First-principles data

According to DFT (r2SCAN), Al2AsSb (space group R3m) (+1% uniaxial strain along [11-20], other dimensions held) has a computed energy gap of 0.81 eV.
According to RS-DDH, triclinic GaSnRbF6 (space group P1) has a computed energy gap of 7.57 eV.
At the DFT-LDA level, cubic GaLiC (space group F-43m) shows a computed energy gap of 1.09 eV.
At the r²SCAN+rVV10 level, tetragonal AgPt2 (space group I4/mmm) shows a computed energy gap of 0.00 eV.
According to HSEsol, tetragonal GaTlCu2Se4 (space group I-42m) has a computed energy gap of 0.31 eV.
At the RS-DDH level, tetragonal SnGaNaS4 (space group I-4) shows a computed energy gap of 3.97 eV.
At the hybrid DFT (HSE06) level, orthorhombic AlMo5 (space group Cmmm) (same cell size and shape as Nb5Al) shows a computed energy gap of 0.00 eV.
At the HSE06+D3 level, hexagonal triiodoborane (space group P6_3/m) (under 2 GPa pressure) shows a computed energy gap of 3.39 eV.